Calculated properties

HfMoO5 (space group Pm) | PBEsol (remark: doubtful) | effective mass of electrons 0.78 m_0